Calculated properties

Calculations on the reaction Cu(P(CH3)3)(Cp)* → Cu(cyclo[CCHCHCHCH])(P(CH3)3)* + H* on Al-terminated θ-CuAl2(001) precovered with 6.6 CH3 per nm² (1.83 nm² surface supercell) with rev-vdW-DF2 (remark: this method missed its lab check on clean surfaces' barriers; the layer rearranges into a higher form than its reference, and a lower one may exist) yield an ETS − E(gas-phase reactant) of 0.46 eV.

With RPBE//rev-vdW-DF2, we obtain for H–I bond scission in HI* to give H* and I* on Si-terminated tetragonal WSi2(112) in the presence of 14.5 preadsorbed O per nm² (1.24 nm² surface supercell) (remark: the layer has a lower arrangement that the search missed; the barrier may be too high, as the path starts above the reactants' lowest state; the surface itself rearranges; the layer rearranges into a higher form than its reference, and a lower one may exist; may include a further rebuilding of the surface) an ETS − E(gas-phase reactant) of 2.34 eV.

Calculations on the reaction HCOOH* → COOH* + H* on Ru(0001) precovered with 1.3 (Cp) per nm² (1.59 nm² cell) with optB88-vdW//rev-vdW-DF2 (remark: the same calculation in rev-vdW-DF2 missed its lab check on clean surfaces' barriers; any barrier to entering the layer is left out) yield an ETS − E(gas-phase reactant) of -0.50 eV.

With r²SCAN+rVV10//rev-vdW-DF2, we obtain for Ni(CO)4* → Ni(CO)3* + CO* over NiAl(110) terminated by Al and Ni, CH3 precoverage 5.3 nm⁻² (0.94 nm² surface supercell) (remark: the same calculation in rev-vdW-DF2 missed its lab check on clean surfaces' barriers; any barrier to entering the layer is left out) an ETS − E(gas-phase reactant) of -1.83 eV.

With r²SCAN+rVV10//rev-vdW-DF2, we obtain for IrH(CO)4* dissociation into IrH(CO)3* and CO* on Ir(111) with 5.8 preadsorbed NH per nm² (1.03 nm² surface supercell) (remark: the same calculation in rev-vdW-DF2 missed its lab check on clean surfaces' barriers; the layer rearranges into a higher form than its reference, and a lower one may exist; an earlier saddle may be higher) an ETS − E(gas-phase reactant) of -3.17 eV.

Calculations on the reaction HCHO* → HCO* + H* on Mo(110) precovered with 6.2 I per nm² (1.12 nm² cell) with optB88-vdW//rev-vdW-DF2 (remark: the same calculation in rev-vdW-DF2 missed its lab check on clean surfaces' barriers; any barrier to entering the layer is left out) yield an ETS − E(gas-phase reactant) of -0.95 eV.

Calculations on the surface reaction SiI3N(C(CH3)(NCH(CH3)2))(CH(CH3)2)(ads) → SiI2N(C(CH3)(NCH(CH3)2))(CH(CH3)2)(ads) + I(ads) on CoSi2(110) with Co/Si termination with rev-vdW-DF2 (remark: this method missed its lab check; further bonds break past the saddle) yield an ETS − E(gas-phase reactant) of -0.55 eV.

Calculations on the dissociation of adsorbed Si2H6 into adsorbed SiH3SiH2 and H on the I-covered, Si-terminated TaSi2(10-12) surface (6.5 I nm⁻²) (1.53 nm² surface supercell) with optB88-vdW//rev-vdW-DF2 (remark: the same calculation in rev-vdW-DF2 missed its lab check on clean surfaces' barriers; the surface itself rearranges; the layer rearranges into a higher form than its reference, and a lower one may exist; the search may have missed a lower arrangement of the layer; any barrier to entering the layer is left out) yield an ETS − E(gas-phase reactant) of 0.96 eV.

With r²SCAN+rVV10//rev-vdW-DF2, we obtain for the reaction HI* → H* + I* on Rh(111) precovered with 3.0 PF3 per nm² (1.01 nm² cell) (remark: the same calculation in rev-vdW-DF2 missed its lab check on clean surfaces' barriers; any barrier to entering the layer is left out; the saddle is mainly another motion than the bond's breaking; the slab's lower magnetic state isn't used) an ETS − E(gas-phase reactant) of -0.97 eV.

Calculations on the reaction NiCp2* → Ni(Cp)* + (Cp)* on Ni/Si-terminated NiSi(111) precovered with 7.8 Ni per nm² (1.54 nm² cell) with optB88-vdW//rev-vdW-DF2 (remark: the same calculation in rev-vdW-DF2 missed its lab check on clean surfaces' barriers) yield an ETS − E(gas-phase reactant) of -3.21 eV.

With r²SCAN+rVV10//rev-vdW-DF2, we obtain for the dissociation of adsorbed MoOCl4 into adsorbed MoOCl3 and Cl on the Mo-covered, Si-terminated Mo3Si(110) surface (17.7 Mo nm⁻²) (1.35 nm² surface supercell) (remark: the same calculation in rev-vdW-DF2 missed its lab check on clean surfaces' barriers) an ETS − E(gas-phase reactant) of -8.37 eV and a transition-state destabilization relative to the clean surface, both energies referenced to the gas (positive = less stable) of -4.76 eV.

With rev-vdW-DF2, we obtain for the reaction Si3H8* → SiH3SiH2SiH2* + H* on Si-terminated tetragonal MoSi2(112) precovered with 8.1 Cl per nm² (1.24 nm² cell) (remark: this method missed its lab check on clean surfaces' barriers; the layer has a lower arrangement that the search missed; the surface itself rearranges; the layer rearranges into a higher form than its reference, and a lower one may exist; may include a further rebuilding of the surface) an ETS − E(gas-phase reactant) of 1.11 eV.

With optB88-vdW//rev-vdW-DF2, we obtain for the reaction SiH3N(CH3)2* → N(CH3)2* + SiH3* on Si-terminated C54-TiSi2(111) precovered with 3.9 (Cp) per nm² (1.82 nm² cell) (remark: the same calculation in rev-vdW-DF2 missed its lab check on clean surfaces' barriers; the layer has a lower arrangement that the search missed; the surface itself rearranges; the layer rearranges into a higher form than its reference, and a lower one may exist; getting through the layer probably has a higher barrier) an ETS − E(gas-phase reactant) of 0.64 eV.

With RPBE//rev-vdW-DF2, we obtain for the reaction AlH3(N(CH3)3)* → AlH2(N(CH3)3)* + H* on Al/Rh-terminated RhAl(110) precovered with 15.8 Rh per nm² (1.01 nm² surface supercell) an ETS − E(gas-phase reactant) of -2.52 eV.

With RPBE//rev-vdW-DF2, we obtain for the dissociation of adsorbed SiH3CH3 into adsorbed SiH2CH3 and adsorbed H on the Si-terminated (011) surface of PtSi (b < a < c setting) precovered with 7.6 F per nm² (1.58 nm² surface supercell) (remark: the layer has a lower arrangement that the search missed; the saddle has no imaginary mode on a rigid slab; the surface itself rearranges; counts from the reactant's rearranged layer; the top may be too high, as its layer is in a higher form than the reactant's; may include a further rebuilding of the surface; any barrier to entering the layer is left out) an ETS − E(gas-phase reactant) of 1.02 eV.

Calculations on Si2Cl6* → SiCl2SiCl3* + Cl* on the Ni-terminated (100) surface of δ-Ni2Si (b < a < c setting) with 1.9 CH2CHCH2/nm² preadsorbed (1.05 nm² surface supercell) with RPBE//rev-vdW-DF2 (remark: any barrier to entering the layer is left out; the saddle is mainly another motion than the bond's breaking) yield an ETS − E(gas-phase reactant) of 1.36 eV.

Calculations on the reaction AlH3(N(CH3)3)* → AlH2(N(CH3)3)* + H* on Al-terminated Al3Ti(110) precovered with 3.6 N(CH3)2 per nm² (1.4 nm² surface supercell) with rev-vdW-DF2 (remark: this method missed its lab check on clean surfaces' barriers; the layer rearranges into a higher form than its reference, and a lower one may exist; any barrier to entering the layer is left out) yield an ETS − E(gas-phase reactant) of -0.16 eV.

Calculations on the reaction Al(CH3)3* → Al(CH3)2* + CH3* on Al-terminated γ-TiAl(110) precovered with 17.5 Al per nm² (1.37 nm² cell) with RPBE//rev-vdW-DF2 yield an ETS − E(gas-phase reactant) of -0.06 eV and a transition-state destabilization relative to the clean surface, both energies referenced to the gas (positive = less stable) of 0.06 eV.

Calculations on the dissociation of adsorbed AlI3 into adsorbed AlI2 and I on the Ta-covered, Al-terminated Al3Ta(110) surface (17.9 Ta nm⁻²) (1.4 nm² surface supercell) with optB88-vdW//rev-vdW-DF2 (remark: the same calculation in rev-vdW-DF2 missed its lab check on clean surfaces' barriers; further bonds break past the saddle) yield an ETS − E(gas-phase reactant) of -4.23 eV and a transition-state destabilization relative to the clean surface, both energies referenced to the gas (positive = less stable) of -1.91 eV.

With RPBE//rev-vdW-DF2, we obtain for dissociation of adsorbed SiH2Cl2 into SiH2Cl* and Cl* on the Ru/Si-terminated (110) surface of CsCl-type RuSi at an extra Si precoverage of 14.4 nm⁻² (0.97 nm² surface supercell) an ETS − E(gas-phase reactant) of 1.42 eV.

With r²SCAN+rVV10//rev-vdW-DF2, we obtain for bond scission in Si3H8* yielding SiH3SiHSiH3* + H* on Si-terminated HfSi(210) (axes chosen so that b < c < a) (remark: the same calculation in rev-vdW-DF2 missed its lab check; the barrier may be too low, as DFT didn't follow the whole path) an ETS − E(gas-phase reactant) of -1.86 eV.

With rev-vdW-DF2, we obtain for the surface reaction SiH3Cl* → SiH3* + Cl* on silicon-terminated NiSi2(111) precovered with 7.8 CO/nm² (1.15 nm² surface supercell) (remark: this method missed its lab check on clean surfaces' barriers; the layer has a lower arrangement that the search missed; the surface itself rearranges; counts from the reactant's rearranged layer; the top may be too high, as its layer is in a higher form than the reactant's; the layer is metastable) an ETS − E(gas-phase reactant) of 0.77 eV.

With RPBE//rev-vdW-DF2, we obtain for the reaction Ru(Me-amd)2(CO)2* → Ru(CH3NC(CH3)NCH2)(Me-amd)(CO)2* + H* on Al-terminated RuAl(100) precovered with 1.9 Me-amd per nm² (1.61 nm² cell, Me-amd: N,N'-dimethylacetamidinate) (remark: any barrier to entering the layer is left out) an ETS − E(gas-phase reactant) of 2.73 eV.

Calculations on the reaction ScCp3* → ScCp2* + (Cp)* on Al/Sc-terminated Al3Sc(111) precovered with 3.4 C2H5 per nm² (2.03 nm² cell) with rev-vdW-DF2 (remark: this method missed its lab check on clean surfaces' barriers; the layer rearranges into a higher form than its reference, and a lower one may exist; any barrier to entering the layer is left out; only an estimate, as no saddle converged) yield an ETS − E(gas-phase reactant) of -0.87 eV.